First-principles data

At the LAK level, PbSnGeSi in I2_12_12_1 shows a density of states within about 0.4 eV of the Fermi energy of 0.081 states/eV per atom.
At the PBEsol level, purple gold (Al2Au) shows a density of states within about 0.4 eV of the Fermi energy of 0.335 states/eV per atom.
According to r2SCAN, La3AsPSe in C2/c has a density of states within about 0.4 eV of the Fermi energy of 0.337 states/eV per atom, a maximum phonon frequency at Γ (simulation cell) of 243.2 cm^-1 and a La3As2Se–La3P2Se mixing energy (Immm endmembers as reference) of 1.608 meV per atom.
According to r²SCAN+D3(BJ), La3RhZn2 in P4/mmm has a density of states within about 0.4 eV of the Fermi energy of 0.801 states/eV per atom.
At the PBEsol level, Pb16Sr5Ba3 in Pm shows a density of states within about 0.4 eV of the Fermi energy of 0.474 states/eV per atom.
According to LDA, PbMn2 in P6_3/mmc has a density of states within about 0.4 eV of the Fermi energy of 1.035 states/eV per atom, an electron spin polarization in an energy window around E_F of -32.23 % and a largest local spin magnetic moment μ_spin of 2.889 μB.
At the PBEsol level, Sn2GaMn6Si3 in Cmmm shows a density of states within about 0.4 eV of the Fermi energy of 0.897 states/eV per atom, an electron spin polarization in an energy window around E_F of -46.59 % and a largest local spin magnetic moment μ_spin of 1.631 μB.
According to AM05, Au8NiMnSc2 in I4/mmm has a density of states within about 0.4 eV of the Fermi energy of 0.552 states/eV per atom, an electron spin polarization in an energy window around E_F of -10.95 % and a largest local spin magnetic moment μ_spin of 4.038 μB.
According to WC, AlTa2TiC2 in P6_3/mmc has a density of states within about 0.4 eV of the Fermi energy of 0.285 states/eV per atom.
At the r2SCAN level, Mo3Ge2Sn in P3m1 shows a density of states within about 0.4 eV of the Fermi energy of 0.545 states/eV per atom, an electron spin polarization in an energy window around E_F of -2.69 % and a largest local spin magnetic moment μ_spin of 2.699 μB.
At the r²SCAN+rVV10 level, WB in P2_1/m shows a density of states within about 0.4 eV of the Fermi energy of 0.362 states/eV per atom.
According to mBEEF, Pd8Pt2NbTa in C2/m (+4.5% axial strain in the [100] direction) has a density of states within about 0.4 eV of the Fermi energy of 0.617 states/eV per atom.
According to HSE06, Ni4AuPdRh2Ge4 in I4mm has a density of states within about 0.4 eV of the Fermi energy of 0.181 states/eV per atom.
At the vdW-DF3-opt1 level, InHf3 in Fmmm (remark: doubtful: the average over energy may be far from the value at the Fermi level itself, and can even change the other way) shows a density of states within about 0.4 eV of the Fermi energy of 0.832 states/eV per atom.
At the HSE06 level, Zn3AgMg2 in R-3m shows a density of states within about 0.4 eV of the Fermi energy of 0.218 states/eV per atom.
According to r²SCAN+D3(BJ), Sn2ReHfS8 in C2/m has a density of states within about 0.4 eV of the Fermi energy of 0.467 states/eV per atom.